{"compound": "trigonal Tl3NpBr2F6", "space_group": "P-3m1", "method": "r2SCAN", "electron DOS effective mass [mₑ]": 21, "effective density of states in the conduction band at 300 K [cm⁻³]": 2.5e+21, "energy separation to the next conduction band of the same spin [eV]": 0.00, "spin splitting between the conduction band edges [eV]": 0.50, "effective mass (holes) [mₑ]": 0.54, "density of states effective mass of holes [mₑ]": 0.48}
{"compound": "monoclinic Li4PbGeO6", "space_group": "C2", "method": "r2SCAN", "electron DOS effective mass [mₑ]": 0.56, "effective density of states in the conduction band at 300 K [cm⁻³]": 1.1e+19, "energy separation to the next conduction band [eV]": 3.36, "effective mass (holes) [mₑ]": 2.1, "density of states effective mass of holes [mₑ]": 3.8, "effective density of states in the valence band at 300 K [cm⁻³]": 1.9e+20}
{"compound": "RbCuInCl6", "space_group": "C2", "method": "r2SCAN+rVV10", "electron DOS effective mass [mₑ]": 6.4, "effective density of states in the conduction band at 300 K [cm⁻³]": 4.1e+20, "energy separation to the next conduction band of the same spin [eV]": 2.61, "spin splitting between the conduction band edges [eV]": 2.47, "effective mass (holes) [mₑ]": 19, "density of states effective mass of holes [mₑ]": 9.3}
{"compound": "orthorhombic MgVO3", "space_group": "Pnma", "method": "r2SCAN+U", "electron DOS effective mass [mₑ]": 2.0, "effective density of states in the conduction band at 300 K [cm⁻³]": 7.2e+19, "energy separation to the next conduction band of the same spin [eV]": 0.64, "effective mass (holes) [mₑ]": 4.1, "density of states effective mass of holes [mₑ]": 8.6, "effective density of states in the valence band at 300 K [cm⁻³]": 6.3e+20}
{"compound": "monoclinic NaTlInCl3", "space_group": "P2_1/m", "method": "r2SCAN+rVV10", "electron DOS effective mass [mₑ]": 1.0, "effective density of states in the conduction band at 300 K [cm⁻³]": 2.7e+19, "energy separation to the next conduction band [eV]": 0.80, "effective mass (holes) [mₑ]": 0.44, "density of states effective mass of holes [mₑ]": 1.5, "effective density of states in the valence band at 300 K [cm⁻³]": 4.4e+19}
{"compound": "orthorhombic CsSmSiS4", "space_group": "P2_12_12_1", "method": "r2SCAN+rVV10", "electron DOS effective mass [mₑ]": 3.1, "effective density of states in the conduction band at 300 K [cm⁻³]": 1.4e+20, "energy separation to the next conduction band [eV]": 0.00, "effective mass (holes) [mₑ]": 2.0, "density of states effective mass of holes [mₑ]": 4.2, "effective density of states in the valence band at 300 K [cm⁻³]": 2.2e+20}
{"compound": "trigonal MgScInBr6", "space_group": "P312", "method": "r2SCAN+rVV10", "electron DOS effective mass [mₑ]": 6.8, "effective density of states in the conduction band at 300 K [cm⁻³]": 4.5e+20, "energy separation to the next conduction band [eV]": 0.01, "effective mass (holes) [mₑ]": 0.74, "density of states effective mass of holes [mₑ]": 0.73, "effective density of states in the valence band at 300 K [cm⁻³]": 1.6e+19}
{"compound": "monoclinic KGaI4", "space_group": "P2_1/c", "method": "r2SCAN+rVV10", "electron DOS effective mass [mₑ]": 2.2, "effective density of states in the conduction band at 300 K [cm⁻³]": 8e+19, "energy separation to the next conduction band [eV]": 0.03, "effective mass (holes) [mₑ]": 1.7, "density of states effective mass of holes [mₑ]": 1.6, "effective density of states in the valence band at 300 K [cm⁻³]": 5.3e+19}
{"compound": "orthorhombic Ba2LaGaSe5", "space_group": "Cmc2_1", "method": "r2SCAN+rVV10", "electron DOS effective mass [mₑ]": 0.33, "effective density of states in the conduction band at 300 K [cm⁻³]": 4.8e+18, "energy separation to the next conduction band [eV]": 0.47, "effective mass (holes) [mₑ]": 0.85, "density of states effective mass of holes [mₑ]": 1.3, "effective density of states in the valence band at 300 K [cm⁻³]": 3.8e+19}
{"compound": "tetragonal Cs2CuI2Cl4", "space_group": "I4/mmm", "method": "r2SCAN+rVV10", "electron DOS effective mass [mₑ]": 1.2, "effective density of states in the conduction band at 300 K [cm⁻³]": 3.5e+19, "energy separation to the next conduction band of the same spin [eV]": 0.02, "spin splitting between the conduction band edges [eV]": 0.03, "effective mass (holes) [mₑ]": 1.4, "density of states effective mass of holes [mₑ]": 3.6}
{"compound": "triclinic C15H10Cl2O2", "space_group": "P-1", "method": "r2SCAN+rVV10", "electron DOS effective mass [mₑ]": 3.3, "effective density of states in the conduction band at 300 K [cm⁻³]": 1.5e+20, "energy separation to the next conduction band [eV]": 0.36, "effective mass (holes) [mₑ]": 3.5, "density of states effective mass of holes [mₑ]": 4.7, "effective density of states in the valence band at 300 K [cm⁻³]": 2.5e+20}
{"compound": "triclinic CaCrP2O7", "space_group": "P-1", "method": "r2SCAN+U", "electron DOS effective mass [mₑ]": 10, "effective density of states in the conduction band at 300 K [cm⁻³]": 8.2e+20, "energy separation to the next conduction band of the same spin [eV]": 0.00, "density of states effective mass of holes [mₑ]": 15, "effective density of states in the valence band at 300 K [cm⁻³]": 1.5e+21, "VB1–VB2 splitting in the spin channel of the VBM [eV]": 0.03}
{"compound": "cubic Na3AuO", "space_group": "Pm-3m", "method": "r2SCAN", "electron DOS effective mass [mₑ]": 0.65, "effective density of states in the conduction band at 300 K [cm⁻³]": 1.3e+19, "energy separation to the next conduction band [eV]": 3.98, "effective mass (holes) [mₑ]": 1.3, "density of states effective mass of holes [mₑ]": 2.7, "effective density of states in the valence band at 300 K [cm⁻³]": 1.1e+20}
{"compound": "orthorhombic C19H12N2O2", "space_group": "C222_1", "method": "r2SCAN+rVV10", "electron DOS effective mass [mₑ]": 5.2, "effective density of states in the conduction band at 300 K [cm⁻³]": 3e+20, "energy separation to the next conduction band [eV]": 0.00, "effective mass (holes) [mₑ]": 5.0, "density of states effective mass of holes [mₑ]": 7.3, "effective density of states in the valence band at 300 K [cm⁻³]": 4.9e+20}
{"compound": "tetragonal AgGeBO4", "space_group": "I-4", "method": "r2SCAN", "electron DOS effective mass [mₑ]": 0.41, "effective density of states in the conduction band at 300 K [cm⁻³]": 6.5e+18, "energy separation to the next conduction band [eV]": 4.52, "effective mass (holes) [mₑ]": 3.9, "density of states effective mass of holes [mₑ]": 14, "effective density of states in the valence band at 300 K [cm⁻³]": 1.4e+21}
{"compound": "KNa4BiO5", "space_group": "C2/m", "method": "r2SCAN", "electron DOS effective mass [mₑ]": 0.44, "effective density of states in the conduction band at 300 K [cm⁻³]": 7.3e+18, "energy separation to the next conduction band [eV]": 2.43, "effective mass (holes) [mₑ]": 4.5, "density of states effective mass of holes [mₑ]": 7.1, "effective density of states in the valence band at 300 K [cm⁻³]": 4.8e+20}
{"compound": "C8H5F", "space_group": "P21", "method": "r2SCAN+rVV10", "electron DOS effective mass [mₑ]": 6.7, "effective density of states in the conduction band at 300 K [cm⁻³]": 4.3e+20, "energy separation to the next conduction band [eV]": 0.00, "effective mass (holes) [mₑ]": 4.2, "density of states effective mass of holes [mₑ]": 6.6, "effective density of states in the valence band at 300 K [cm⁻³]": 4.2e+20}
{"compound": "HfTiO4", "space_group": "P-1", "method": "r2SCAN", "electron DOS effective mass [mₑ]": 9.9, "effective density of states in the conduction band at 300 K [cm⁻³]": 7.9e+20, "energy separation to the next conduction band [eV]": 0.01, "effective mass (holes) [mₑ]": 2.3, "density of states effective mass of holes [mₑ]": 3.7, "effective density of states in the valence band at 300 K [cm⁻³]": 1.8e+20}
{"compound": "Rb3TaS4", "space_group": "Pnma", "method": "r2SCAN+rVV10", "electron DOS effective mass [mₑ]": 2.7, "effective density of states in the conduction band at 300 K [cm⁻³]": 1.1e+20, "energy separation to the next conduction band [eV]": 0.02, "effective mass (holes) [mₑ]": 3.5, "density of states effective mass of holes [mₑ]": 3.2, "effective density of states in the valence band at 300 K [cm⁻³]": 1.4e+20}
{"compound": "BaSrAuSb", "space_group": "F-43m", "method": "r2SCAN+rVV10", "electron DOS effective mass [mₑ]": 1.0, "effective density of states in the conduction band at 300 K [cm⁻³]": 2.6e+19, "energy separation to the next conduction band [eV]": 0.83, "effective mass (holes) [mₑ]": 0.28, "density of states effective mass of holes [mₑ]": 1.5, "effective density of states in the valence band at 300 K [cm⁻³]": 4.7e+19}
{"compound": "monoclinic Cm5Ru2O12", "space_group": "C2/m", "method": "r2SCAN", "electron DOS effective mass [mₑ]": 4.7, "effective density of states in the conduction band at 300 K [cm⁻³]": 2.5e+20, "energy separation to the next conduction band of the same spin [eV]": 0.01, "effective mass (holes) [mₑ]": 3.9, "density of states effective mass of holes [mₑ]": 5.0, "effective density of states in the valence band at 300 K [cm⁻³]": 2.8e+20}
{"compound": "Ra2PuSnO6", "space_group": "Fm-3m", "method": "r2SCAN", "electron DOS effective mass [mₑ]": 6.9, "effective density of states in the conduction band at 300 K [cm⁻³]": 4.6e+20, "energy separation to the next conduction band of the same spin [eV]": 0.15, "density of states effective mass of holes [mₑ]": 29, "effective density of states in the valence band at 300 K [cm⁻³]": 3.9e+21, "VB1–VB2 splitting in the spin channel of the VBM [eV]": 0.02}
{"compound": "orthorhombic RbH4Cl", "space_group": "Pmmn", "method": "r2SCAN", "electron DOS effective mass [mₑ]": 0.95, "effective density of states in the conduction band at 300 K [cm⁻³]": 2.3e+19, "energy separation to the next conduction band [eV]": 0.89, "effective mass (holes) [mₑ]": 4.0, "density of states effective mass of holes [mₑ]": 5.6, "effective density of states in the valence band at 300 K [cm⁻³]": 3.3e+20}
{"compound": "monoclinic ZnMnP2O7", "space_group": "P2_1/c", "method": "r2SCAN+U", "electron DOS effective mass [mₑ]": 0.48, "effective density of states in the conduction band at 300 K [cm⁻³]": 8.5e+18, "energy separation to the next conduction band of the same spin [eV]": 1.22, "effective mass (holes) [mₑ]": 8.6, "density of states effective mass of holes [mₑ]": 5.7, "effective density of states in the valence band at 300 K [cm⁻³]": 3.4e+20}